Calculated properties

Formula & Space group & System & Functional & Remark & Result & experiment \\
\hline
NbSe4 & P4/mcc & - & DFT (r2SCAN) & doubtful: it includes the strain energy of another functional's geometry & formation energy from the elements -0.60 eV/atom & - \\
monoclinic Fe4PtPd & P2/m & - & DFT (PBEsol) & - & spin polarisation in the vicinity of the Fermi level -45.24 %; maximum atom-resolved spin moment 2.707 Bohr magnetons & - \\
monoclinic VNi2Te3 & P2_1/m & - & r²SCAN+D3(BJ) & - & formation energy from the elements -0.33 eV/atom & - \\
FePd5Sb & P4/mmm & neutral Fe-on-Pd antisite (10-fold site), 28-atom cell & DFT (PBEsol) & - & density of states N(E) averaged over approximately E_F ± 0.4 eV 0.570 states/eV per atom; spin polarisation in the vicinity of the Fermi level -4.99 %; total spin moment m_s of the cell 1.668 Bohr magnetons; maximum atom-resolved spin moment 3.433 Bohr magnetons & - \\
trigonal Mg3Hg2ZnTe6 & P3m1 & - & DFT (r2SCAN) & - & a-axis lattice constant 4.558 angstrom; unit cell dimension c 22.32 angstrom & - \\
orthorhombic TeO2 (tellurium(IV) oxide) & Ima2 & (100)-oriented surface, 10.4 Å film & DFT (r2SCAN) & doubtful: the cells may differ in a second way, such as a distortion that only some of them made, so their differences needn't come from the stated change & electron affinity (EA) 4.16 eV & - \\
triclinic Pt4SSe5Te2 & P1 & neutral Pt vacancy (site 1 of 4), 24-atom cell, from the pure elements & PET-MAD-S 1.6 (machine-learned potential) & doubtful: it includes the strain energy of another functional's geometry & formation enthalpy 2.83 eV & - \\
Pt2AgSn4 & R-3m & neutral Ag-on-Pt antisite, 28-atom cell, from the pure elements & AM05 & doubtful: it includes the strain energy of another functional's geometry & formation enthalpy 1.60 eV & - \\
tetragonal Cd2Zn2SeTe3 & P-4m2 & Te-site Bi (next to 4 Cd), 1 in 12 & r²SCAN+D4 & doubtful & total spin moment m_s of the cell 0.333 Bohr magnetons; maximum atom-resolved spin moment 0.103 Bohr magnetons & - \\
rhombohedral RuIr4 & R-3m & - & PET-OMAD-S (machine-learned potential) & - & incompressibility 374 GPa & - \\
tetragonal Ti2WSi2 & P4/mbm & - & AM05 & - & formation energy from the elements -0.75 eV/atom & - \\
BaSrIr4CuSb3 & I212121 & - & DFT (PBEsol) & - & cell volume per atom 21.0 A^3/atom & - \\
hexagonal ThCd2 & P6/mmm & - & DFT (r2SCAN) & - & a-axis lattice constant 5.062 angstrom; unit cell dimension c 3.437 angstrom & a = 5.005, c = 3.514 Å (AlB2 type) \\
tetragonal Ca2AgAl7 & P-4m2 & Ag-site Li, 1 in 4 & r²SCAN+SOC & doubtful: it includes the strain energy of another functional's geometry & energy of substitution 0.27 eV & - \\
TiNi2CuAl2 & Amm2 & (010) surface, 4.2 Å film & DFT (LDA) & doubtful: it includes the strain energy of another functional's geometry & surface energy per unit area 1.88 J m-2 & - \\
orthorhombic AuCuIn2Te4 & Fmm2 & - & DFT (r2SCAN) & - & calculated energy gap 0.00 eV & - \\
monoclinic IrSiTe & P2_1/c & (100)-oriented surface, 17.3 Å film & hybrid DFT (HSE06) & - & ionisation energy 5.48 eV & - \\
Pt6AuGa & P4/mmm & Ag substituting for Au, 1 in 4 & r²SCAN+SOC & doubtful: it includes the strain energy of another functional's geometry & energy of substitution -0.11 eV & - \\
tetragonal Ti2Ag & I4/mmm & Ti-site Sb, 1 in 18 & DFT (r2SCAN) & - & density of states N(E) averaged over approximately E_F ± 0.4 eV 0.769 states/eV per atom & - \\
monoclinic Co3Ag2Al3 & C2 & neutral Al-on-Ag antisite defect (next to 2 Ag, 6 Al and 4 Co), 32-atom cell & hybrid DFT (HSE06) & - & density of states N(E) averaged over approximately E_F ± 0.4 eV 0.221 states/eV per atom; spin polarisation in the vicinity of the Fermi level -3.49 %; total spin moment m_s of the cell 19.82 Bohr magnetons; maximum atom-resolved spin moment 1.840 Bohr magnetons & - \\
orthorhombic Co5Cu3 & Fmm2 & neutral Co vacancy (next to 7 Co and 5 Cu), 32-atom cell & DFT (r2SCAN) & - & density of states N(E) averaged over approximately E_F ± 0.4 eV 0.729 states/eV per atom; spin polarisation in the vicinity of the Fermi level -61.50 %; total spin moment m_s of the cell 35.32 Bohr magnetons; maximum atom-resolved spin moment 2.006 Bohr magnetons & - \\
tetragonal FeAl2B2 & P4/mbm & Al-site Ge, 1 in 16 & DFT (r2SCAN) & - & density of states N(E) averaged over approximately E_F ± 0.4 eV 0.308 states/eV per atom; spin polarisation in the vicinity of the Fermi level -0.33 %; total spin moment m_s of the cell 3.821 Bohr magnetons; maximum atom-resolved spin moment 0.628 Bohr magnetons & - \\
tetragonal Li2InGaTe4 & I-4 & neutral Li-on-In antisite defect, 40-atom cell, from the pure elements & PET-OMAD-S (machine-learned potential) & - & formation enthalpy 0.76 eV & - \\
Sc2V2Ge2N & I4/mmm & neutral Sc vacancy, 35-atom cell & hybrid DFT (HSE06) & - & density of states N(E) averaged over approximately E_F ± 0.4 eV 0.584 states/eV per atom & - \\
monoclinic Hg2Zn3Se3Te2 & Cm & (010)-oriented surface, 6.3 Å film & DFT (PBEsol) & - & surface energy per unit area 0.29 J m-2 & - \\
MgPt3O6 & Cmmm & Na substituting for Mg, 1 in 6 & DFT (r2SCAN) & - & energy of substitution 2.49 eV & - \\
ZnSe & Fm-3m & - & DFT (PBEsol) & - & density of states N(E) averaged over approximately E_F ± 0.4 eV 0.377 states/eV per atom; Hill shear modulus 38.66 GPa; Young's modulus E in the Hill approximation 100.3 GPa; stiffness matrix element C11 137.6 GPa; stiffness matrix element C12 54.73 GPa; stiffness matrix element C44 36.92 GPa & ZnSe (F-43m): shear modulus 29 GPa (polycrystal, 298 K), Young's modulus 69 GPa \\
rhombohedral Ti2V2C3N & R-3m & vanadium-site Sn, 1 in 8 & BEEF-vdW & - & density of states N(E) averaged over approximately E_F ± 0.4 eV 0.454 states/eV per atom & - \\
orthorhombic ordered Mg0.5Hg0.5S & Pna2_1 & (100)-oriented surface, 10.6 Å film & vdW-DF2 & doubtful: it includes the strain energy of another functional's geometry & surface energy per unit area 0.51 J m-2 & - \\
tetragonal LaAg8Zn4 & I4/mmm & - & DFT (r2SCAN) & - & density of states N(E) averaged over approximately E_F ± 0.4 eV 0.386 states/eV per atom & - \\
cubic Y3Al & Pm-3m & (111)-oriented surface, 5.4 Å film & DFT (PBEsol) & doubtful & density of states N(E) averaged over approximately E_F ± 0.2 eV 1.836 states/eV per atom & - \\
TiNi3Zn2 & P-3m1 & (10-10) surface, 3.5 Å film & DFT (r2SCAN) & - & density of states N(E) averaged over approximately E_F ± 0.2 eV 0.501 states/eV per atom & - \\